Simulation summary

* B1 HfN, anion: N: DFT (r2SCAN) energy of hydrolysis to NH3 -1.79 eV per H₂O
* Hf5ZrN6 [C2/m], anion: N: DFT (r2SCAN) energy of hydrolysis to NH3 -1.79 eV per H₂O
* HfZr2N3 [No. 164], anion: N: DFT (r2SCAN) energy of hydrolysis to NH3 -1.65 eV per H₂O
* Hf2(CN2)N2 [P-3m1], anion: N: r²SCANh energy of hydrolysis to NH3 -1.65 eV per H₂O
* ScZrN2 [No. 123], anion: N: DFT (r2SCAN) energy of hydrolysis to NH3 -1.45 eV per H₂O
* Y3Si6N11 [P4bm], anion: N: DFT (r2SCAN) energy of hydrolysis to NH3 -2.09 eV per H₂O